Antisite disorder in Al3Sc [Pm-3m] (long-range order parameter 0.49, where 1 is ordered and 0 random) was studied in PBEsol, where its rms displacement u_rms of atoms from their lattice sites equals 0.12 Å and its largest principal strain against the perfect crystal at equal volume (in any cell, uncertain by up to 2 points) equals 0.8 %.

B_C-V_C in cubic diamond (C) (charge 0, spin 1/2, about Cs symmetry, nucleus: C with 4 C at 1.54 to 1.56 Å, 2.44 Å from the atom with the most spin, mean of 2 alike, the higher in isotropic coupling's size of 2 such) was studied in HSE06 (remark: may be spin-contaminated), where its carbon-13 contact hyperfine coupling equals 24.7 MHz, its ¹³C anisotropic hyperfine parameter b (A∥ = a + 2b) equals 3.84 MHz, its spin-up minus spin-down electron count in the atom's Voronoi cell equals 0.029 electrons, its s-orbital spin population in the atom's PAW sphere equals 0.004 electrons and its PAW-sphere p spin population of the atom equals 0.019 electrons.

Within B2GP-PLYP-D3(BJ)//ωB97X-D3(BJ), the gas-phase dissociative ionization e⁻ + SeMe → Se + CH3⁺ + 2 e⁻ (remark: not checked against measurements) is found to have a minimum energy thermochemically required for the reaction at 0 K of 12.38 eV.

Within HSE06 on r²SCAN geometries, an O atom (bonded to 1 In and 3 Zn; 3.48 Å from the defect) at an O vacancy (charge 0; the missing O was bonded to 4 Zn; nearest metals Zn at 1.5 Å, Zn at 1.8 Å, Zn at 1.9 Å, Zn at 3.2 Å and Zn at 3.3 Å) in amorphous indium gallium zinc oxide with an atomic ratio of In:Ga:Zn = 1:1:4 (remark: such values missed their lab check; a learned potential made the glass) is found to have a ¹⁷O quadrupole coupling C_Q (eQV_zz/h) of 3.25 MHz.